Simulation summary

Mo2CrB2 [Immm]; r2SCAN meta-GGA; Mo 4d partial density of states at the Fermi level per eV per Mo atom: 0.64; Cr 3d partial density of states at the Fermi level per eV per Cr atom: 1.33; B 2p partial density of states at the Fermi level per eV per B atom: 0.078
Ca$_{2}$Ir$_{4}$Ge$_{3}$Sb [#115]; r2SCAN meta-GGA; Ca 3d partial density of states at the Fermi level per eV per Ca atom: 0.37; Ir 5d partial density of states at the Fermi level per eV per Ir atom: 0.47; Ge 4s partial density of states at the Fermi level per eV per Ge atom: 0.048; Ge 4p partial density of states at the Fermi level per eV per Ge atom: 0.31; Sb 5s partial density of states at the Fermi level per eV per Sb atom: 0.033; Sb 5p partial density of states at the Fermi level per eV per Sb atom: 0.47
La$_{8}$AuGe$_{5}$ [#82]; r2SCAN meta-GGA; La 5d partial density of states at the Fermi level per eV per La atom: 0.85; La 4f partial density of states at the Fermi level per eV per La atom: 0.069; Au 5d partial density of states at the Fermi level per eV per Au atom: 0.034; Ge 4s partial density of states at the Fermi level per eV per Ge atom: 0.014; Ge 4p partial density of states at the Fermi level per eV per Ge atom: 0.17
La2MgPd3Si4 [P-4m2]; r2SCAN meta-GGA; La 5d partial density of states at the Fermi level per eV per La atom: 0.48; La 4f partial density of states at the Fermi level per eV per La atom: 0.082; Pd 4d partial density of states at the Fermi level per eV per Pd atom: 0.18; Si 3p partial density of states at the Fermi level per eV per Si atom: 0.35